Simulation summary

With transition-state theory on HSE06-D3(BJ)//r2SCAN+rVV10, we obtain for the reaction [CHO2]* + HfCl4 → Cl* + [CHO2]HfCl3 at a full inhibitor layer of HCOOH (bound by HCOOH + OH* → CHO2* + H2O; 4.1 per nm²), less one molecule per cell, on amorphous SiO2 film surface with an areal OH density of 4.1/nm² (at a gas pressure of 10 Pa, in a 1.45 nm² simulation cell) (remark: not checked against measurements; an unconfirmed saddle; one patch of a glass that a learned potential made; the slab has a lower form; with estimated vibrations) a log10 of the net rate per site in s⁻¹, ignoring competing reactions (150 °C) of 2.3, a log10 of the net rate per site in s⁻¹, ignoring competing reactions (250 °C) of 2.0 and a log10 of the net rate per site in s⁻¹, ignoring competing reactions (350 °C) of 1.6.